According to r²SCAN, Ti at the Σ11 STGB (boundary plane (113), tilt axis [1-10]) in fcc Al (substituted for Al, areal solute concentration 7.56 atoms/nm²) has a shortest Ti-Al distance of 2.74 Å, a shortest Ti-Ti distance of 2.82 Å and an expansion normal to the boundary, relative to the clean one of -0.09 Å.

According to r²SCAN, the L12 Al₃Sc Σ5 (210)[001] symmetric tilt boundary with Ti replacing Sc (0.89 at/nm² of solute) has a shortest Ti-Al distance of 2.74 Å and an expansion normal to the boundary, relative to the clean one of 0.01 Å.